Computed values

Formula & System & Method & Remark & Isotropic hyperfine parameter a for ¹¹B [MHz] & ¹¹B anisotropic hyperfine constant b (A∥ = a + 2b) [MHz] \\
\hline
c-boron nitride & Be–vacancy complex (Be(B)–V(N)), charge +1, spin 1/2, about C3v symmetry, nucleus: B with 3 N at 1.49 Å, with the most spin, mean of 3 alike & r2SCAN on HSE06 geometries & in a test radical the isotropic part was over 25% off the all-electron value & 26.1 & 11.4 \\